* LiV3O8 [P21/m]: HSE06 hybrid DFT theoretical energy band gap 2.99 eV